Q: What does PBEsol (partly with r²SCAN force constants) + T-matrix and Boltzmann transport give for Bi replacing Si (Bi_Si) in 3C-SiC (N_defect = 1e20 cm^-3, charge state +1, free-carrier scattering omitted) (remark: the same calculation in r2SCAN missed its lab check on dopants that give free carriers; the defect's scattering is probably a little low; from a small supercell, whose images affect the defect strongly)?
A: The phonon thermal conductivity at 300 K with mean free paths limited to 20 nm by boundary scattering is 30.5 W/mK, the phonon thermal conductivity at 300 K with mean free paths limited to 100 nm by boundary scattering is 67.5 W/mK and the phonon thermal conductivity at 300 K with mean free paths limited to 1000 nm by boundary scattering is 103 W/mK.